When Hf3TiS8 in I-42m, no. 121 is calculated with GGA-PBEsol, the crystallographic density Dx is 5.931 g/cm3, the average nearest-neighbor distance is 2.424 angstrom, the unit-cell edge length a is 6.095 angstrom, the unit-cell parameter c is 12.66 angstrom and the mean Ti-site bond distance (CN = 4) is 2.305 angstrom.